Simulation summary

Crystal & Case & Functional & Remark & Core-level F 1s binding-energy shift (relative to F bonded to F in gaseous F2) [eV] \\
\hline
chlorine-passivated Si(111) surface with one Cl per outermost Si atom & F atom (bonded to Si of the surface; F-surface Si 1.64 Å) of reacted F2 (split into 2 × F (on Si)), 0.87 nm⁻² coverage & HSE06 ΔSCF on r2SCAN+rVV10 geometries & not checked against measurements; other products may be lower & -5.20 \\